TaF5 adsorbed on H-terminated Si(111), with one H on each top Si atom, intact molecule, surface coverage 0.87 nm^-2; r²SCAN+rVV10; shortest bond from adsorbate Ta to surface H 2.10 Å; largest change in Ta-F bond length on adsorption 0.037 Å